First-principles data

When ThNiIn [P-62m, #189] is calculated with r2SCAN, the DOS at E_F is 0.51 per eV per atom.
We ran r2SCAN on Rh6CuAl5 [Cmmm] and found that its DOS at E_F is 0.24 per eV per atom.
We ran r2SCAN on ScTi2TaN4 [P2/m, #10] and found that its DOS at E_F is 0.38 per eV per atom.
When CaY5Sb6 [C2/m, #12] is calculated with r2SCAN+rVV10, the DOS at E_F is 0.21 per eV per atom.
When Nb5Mo4Ir [P4/mmm, #123] is calculated with r2SCAN, the DOS at E_F is 0.54 per eV per atom.
When La8P3Se4S [R-3m, #166] is calculated with r2SCAN+rVV10, the DOS at E_F is 0.35 per eV per atom.
We ran r2SCAN on MgAg5In2 [I4/mmm, #139] and found that its DOS at E_F is 0.26 per eV per atom.
We ran r2SCAN on HfNbAu6 [C2/m, #12] and found that its DOS at E_F is 0.52 per eV per atom.